DFT results

Formula	Symmetry	Case	Theory	Remark	Result
Mg2Pb3	R-3m	strained +1.2% in shear between [0001] and [11-20]	EAM (force field)	doubtful: it relaxed to a cell whose proportions differ from the given one's by over 8%	lowest ω_opt(Γ) (< 0 if imaginary) 23.76 1/cm
InGa2NSb2	Cm	-	r2SCAN	-	lowest ω_opt(Γ) (< 0 if imaginary) 42.93 1/cm
RbAgH2I4	I222	-	HSE06	-	lowest ω_opt(Γ) (< 0 if imaginary) -40.70 1/cm
ScInAl2O6	P-3m1	-	SevenNet-l3i5 (machine-learned potential)	-	lowest ω_opt(Γ) (< 0 if imaginary) 108.4 1/cm
HfZrSn2Se8	I-4m2	-	PBEsol	-	lowest ω_opt(Γ) (< 0 if imaginary) -58.37 1/cm
Ti4N3	Cmmm	-	MACE-MPA-0 (machine-learned potential)	-	lowest ω_opt(Γ) (< 0 if imaginary) 187.0 1/cm
VTe2 (vanadium(IV) telluride)	P-3m1	strained +2.4% in shear between [1-100] and [0001]	r²SCAN+D3(BJ)	doubtful: the cells may be in different spin or electronic states, so their differences needn't come from the stated change	lowest ω_opt(Γ) (< 0 if imaginary) 80.33 1/cm
Mo3Ru2Ni	P-6m2	-	HSEsol	-	lowest ω_opt(Γ) (< 0 if imaginary) 67.36 1/cm
Lu6TeO12	R-3	using the Y6TeO12 cell parameters	SevenNet-l3i5 (machine-learned potential)	-	lowest ω_opt(Γ) (< 0 if imaginary) 73.30 1/cm
In2Ga2AlSb5	R3m	-	r2SCAN	-	lowest ω_opt(Γ) (< 0 if imaginary) 28.43 1/cm; mean κ_lat (T = 300 K) 13.20 W/mK; κ_ph(300 K) perpendicular to the c axis 15.01 W/mK; average κ_L at 300 K (isotopically pure) 13.36 W/mK
HgCd5S3Se3	P3m1	-	r2SCAN	-	lowest ω_opt(Γ) (< 0 if imaginary) 19.14 1/cm
In4SSe	C2/m	(001) plane strained biaxially by -1%	PET-OMAD-S (machine-learned potential)	-	lowest ω_opt(Γ) (< 0 if imaginary) 30.81 1/cm